Simulation summary

DFT-r2SCAN run on AuZn3 (Pm-3m) (remark: without LO-TO splitting) finished: highest zone-center phonon frequency = 178 cm-1
PET-OMAD-S (machine-learned potential) run on Ti4MoN5 (R-3m) finished: bulk modulus = 284 GPa